Computed values

We ran r²SCAN on Lu as a dilute alloying solute in V8C7 in P4332 and found that its ΔH_sol(Lu on V site) is 0.19 eV, its solution energy of Lu on the V site at saturation is 1.43 eV and its misfit volume of substitutional lutetium on the vanadium sublattice is 7.8 Å^3.